DFT results

## TaAsTe (space group Immm)
PET-OMAD-S (machine-learned potential) results
VRH shear modulus G: 51.90 GPa
Hill-averaged Young's modulus: 132.5 GPa
ν_VRH: 0.276
polycrystalline longitudinal sound velocity: 4.031 km s⁻¹
polycrystalline shear wave velocity: 2.241 km s⁻¹
elastic Debye temperature θD: 271.3 K

## PdAu₂Sn₂(001) surface (space group C2/c), 9.8 Å thick film
r²SCAN results
remark: doubtful
electronic density of states near the Fermi level (within about 0.2 eV): 0.460 states/eV per atom

## LaTeO (space group Cmce)
r2SCAN+rVV10 results
electronic density of states near the Fermi level (within about 0.4 eV): 0.180 states/eV per atom

## ordered Ga₀.₅Al₀.₅P₀.₅Sb₀.₅ (space group Pm), neutral Sb antisite on the P site (site 3 of 3), 24-atom simulation cell, with respect to the elemental phases
SCAN results
remark: doubtful: it includes the strain energy of another functional's geometry
energy of formation: 1.10 eV